Computed values

compound, case, theory, remark, result
gas-phase reaction Al(CH3CH(CH3)O)(CH3)2 + Si(NH2)4 → Al(CH3)2(NH2) + Si(NH2)3(OCH(CH3)2), second reactant: a molecular model of an amino group; surface modeled: silicon nitride, ωB97X-D3(BJ), "the pair has a much lower bound form, so the molecule may stay on the site instead", 298 K reaction entropy at 1 bar 2.9 J/(mol K); zero-point energy correction to the reaction enthalpy -1.5 kJ mol⁻¹
gas-phase reaction PH3 + NH3 → PH2(NH2) + H2, -, PBE0-D3(BJ), -, magnitude of the imaginary vibrational frequency at the first-order saddle point 1025 cm^-1; TS N-H bond distance (cleaving bond) 1.122 Å; TS P-H bond distance (cleaving bond) 1.933 Å; d(H-H) of the forming bond in the transition state 1.314 Å; P-N distance of the forming bond at the TS 1.859 Å
amorphous InGaZnO_x (In/Ga/Zn molar ratio 2/1/1), "In atom (with a share of the trapped electrons; neighbours O at 2.18, 2.27, 2.27, 2.30 and 2.37 Å; nearest metal In at 3.07 Å; 2.76 Å from the defect) at interstitial H (charge -1; as a hydroxyl; nearest metals Ga at 2.5 Å, Ga at 2.6 Å, In at 2.8 Å, Ga at 3.1 Å and Ga at 3.1 Å)", HSE06 ΔSCF on r2SCAN geometries, "not checked against measurements; a learned potential made the glass; it may ionize in a larger cell; metals trap two of the electrons, and in HSE06 such forms are almost never as stable as charge +1; includes a lasting rearrangement of the glass; without the cell's charged background, about 0.2 eV higher per unit of positive charge", In 3d XPS binding energy shift vs. the mean over In atoms in the defect-free film -0.40 eV
a-InGaZnO4 (cooling rate 270 K/ps), "O atom (bonded to 1 In, 2 Ga and 1 Zn at 1.87 to 2.32 Å), quenched sample no. 6, free of defects", r2SCAN with semicore states, such values missed their lab check; a learned potential made the glass, ¹⁷O quadrupole coupling C_Q (eQV_zz/h) -3.55 MHz